First-principles data

[r2SCAN meta-GGA] FeB-type YPt (2 1 0) surface, Pt termination above Y: surface energy per unit area = 1.15 J/m2
[HSE06 hybrid DFT] LaBi3Te6 [#11], point defect Zr_La: trap level E_t − E_v (+/0) = 0.95 eV, trap depth E_c − E_t (+/0) = 0.18 eV
[r2SCAN meta-GGA] HfZr3O8 [P1], self-trapped electron: polaron stabilization energy = 0.32 eV, trap level below the conduction band edge = 1.06 eV, energy cost of the lattice distortion = 0.74 eV
[r2SCAN meta-GGA] Au0.476Pt0.524Al2 [#225], statistically disordered mixed crystal: E_form = -0.74 eV/atom
[DD-RSH-CAM] ferroelectric lithium metatantalate [#161], point defect N_i: emission bandwidth at room temperature for electron capture by a center of charge +3 = 1.07 eV
[r²SCAN with HSE06 band edges] 15R-SiC [R3m], N on C's site, site 3a at 0 0 0.58: trap level E_t − E_v (+/0) = 2.81 eV, trap depth E_c − E_t (+/0) = 0.05 eV [experiment: SiC (15R, R3m): defect level below the conduction band = 52 meV (for N, 60 to 1000 K, donor, donor density 3e16 cm-3, Hall data), defect level below the conduction band = 0.1 eV (for N, donor, deeper level, cubic site)]
[r2SCAN meta-GGA] sodium carbodiimide (Na2CN2) [#12], (0 1 0)-oriented surface, Na2CN2 termination above Na2CN2: shift of the outer Na atoms toward the vacuum, relative to the slab midplane = -0.03 Å, shift of the outer C atoms toward the vacuum, relative to the slab midplane = 0.02 Å, shift of the outer N atoms toward the vacuum, relative to the slab midplane = 0.00 Å
[r2SCAN meta-GGA] Zn0.75Mg0.25Al2O4 [#227], statistically disordered mixed crystal: mixing energy = -0.5 meV per atom, mixing enthalpy interaction parameter = -0.020 eV per shared site, density ρ = 4.36 g/cm^3, excess volume relative to Vegard's law = 0.0 %
[r²SCAN with HSE06 band edges] ordered AgIn0.5Ga0.5S2 [#82], point defect In_Ag, 2a site (0, 0, 0), most favorable growth conditions for the defect: ΔE_f(q = +2) with the Fermi energy at the VBM = -1.18 eV, ΔE_f(q = 0) with the Fermi energy at the VBM = 1.92 eV
[r²SCAN with HSE06 band edges] CoBO3 [#167], point defect N_O: PL FWHM (300 K, hole capture, initial charge -1) = 0.40 eV
[r²SCAN+rVV10] SrBi2O4 [C2/m], (60-1) surface, ending in Bi over O (out of 4 O), half a plane of O, Bi, Sr, Bi, half a plane of O, 3 O (out of 4 O), Bi and Sr: shift of the outer Bi atoms toward the vacuum, relative to the slab midplane = 0.11 Å
[r²SCAN with HSE06 band edges] Ta9VO25 [#82], point defect Va_Ta, Wyckoff site 8g, x = 0.12, y = 0.68, z = 1.0 (remark: further charges may be stable): E_ZPL (electron capture, initial charge +2) = 2.45 eV, reorganisation energy λ for electron capture by a centre of charge +2 = 2.27 eV
[r2SCAN meta-GGA] BaCuSeF [#129]: atomic volume = 20.4 Å3/atom
[HSE06 hybrid DFT] baddeleyite-type hafnium(IV) oxide, Sr_Hf–V_O pair: binding energy E_b (isolated defects minus complex) for Sr_Hf^{2-} + V_O^{2+} → (Sr_Hf-V_O)^{0} = 1.98 eV, binding energy E_b (isolated defects minus complex) for Sr_Hf^{2-} + V_O^{+} → (Sr_Hf-V_O)^{-} = 1.26 eV, binding energy E_b (isolated defects minus complex) for Sr_Hf^{2-} + V_O^{0} → (Sr_Hf-V_O)^{2-} = 0.35 eV
[DD-RSH-CAM] AuAlSe2 [#72], point defect Si_Al (remark: further charges may be stable): trap level E_t − E_v (+/−) = 1.61 eV, trap depth E_c − E_t (+/−) = 0.86 eV
[r²SCAN+rVV10] CsCuUSe3 (0 0 1) surface [#63], half a layer of CsCuSe termination above Se: shift of the outer Cu atoms toward the vacuum, relative to the slab midplane = -0.39 Å, shift of the outer Cs atoms toward the vacuum, relative to the slab midplane = -0.28 Å, shift of the outer Se atoms toward the vacuum, relative to the slab midplane = 0.04 Å
[r2SCAN meta-GGA] Mg2CrIr5B2 (1 1 0) surface [#127], half a layer of Cr termination above MgIr2: on-site magnetic moment μ of the outermost Cr atoms = 3.50 μ_B
[r2SCAN meta-GGA] W2Rh3Zn [P4/mmm], (101) surface, ending in WRh over RhZn: direction-averaged surface stress (tensile positive) = 2.9 N/m
[r2SCAN meta-GGA] SrTi0.75Ru0.25O3 [Pm-3m], random alloy: site-averaged size of the atomic-sphere spin moment on ruthenium = 1.09 μ_B
[HSE06 hybrid DFT] CaGa4O7 (1 0 0) surface [#15], O termination above Ga, from the bulk band edges: ionization potential (IP) = 8.04 eV
[r2SCAN meta-GGA] UPd2Ga (1 0 0) surface [#62], U termination above Ga: vacuum work function = 2.81 eV
[r2SCAN meta-GGA] ZrO2 [Pca21], neutral O vacancy, site 4a at 0.23 0.96 0.75, O-rich: defect formation enthalpy ΔH_f = 6.28 eV
[r2SCAN meta-GGA] BaAl4O7 [#62]: E_form = -3.29 eV/atom
[r²SCAN+rVV10 with HSE06 band edges] MgAl2Se4 [#166], point defect Li_Mg, defect formation energy minimized over growth conditions (remark: further charges may be stable): formation energy for E_F in the middle of the band gap = 0.66 eV
[r2SCAN meta-GGA] ScZrAl2 (1 0 0) surface [#123], 2 Al termination above ScZr: vacuum work function = 4.25 eV
[r2SCAN meta-GGA] tetragonal barium metatitanate (1 0 0) surface [#99], half a layer of TiO2 termination above BaO, from the bulk band edges: conduction band minimum below the vacuum level = 3.65 eV [experiment: BaTiO3 (P4mm): electron affinity = 3.82 eV]
[r²SCAN+rVV10] rock-salt manganese monotelluride (1 0 0) surface, MnTe termination above MnTe: surface energy per unit area = 0.45 J/m2
[r²SCAN+rVV10] simple cubic elemental bismuth (1 1 0) surface, half a layer of Bi termination above Bi: direction-averaged surface stress (tensile positive) = 0.2 N/m
[r2SCAN meta-GGA] Fe7Al2 (0001) surface [#164], Al termination above Fe: vacuum work function = 4.27 eV
[DD-RSH-CAM] Al4TiO8 [#12], point defect Ti_Al, Wyck. 4i, x/a = 0.24, y/b = 0, z/c = 0.63 (remark: further charges may be stable): trap level E_t − E_v (+/0) = 4.56 eV, trap depth E_c − E_t (+/0) = 1.62 eV
[r2SCAN meta-GGA] Zr5Si1.5Pt1.5 [P63/mcm], random alloy: mean first-shell distance R for Zr–Si pairs = 2.86 Å, mean first-shell distance R for Zr–Pt pairs = 2.90 Å, mean separation between nearest-neighbor silicon atoms = 3.34 Å, mean first-shell distance R for Si–Pt pairs = 3.37 Å, mean separation between nearest-neighbor platinum atoms = 3.10 Å
[HSE06 hybrid DFT] C9H11Cu2N15 (0 0 1) surface [#2], HN termination above N, from the bulk band edges: ionization potential (IP) = 6.93 eV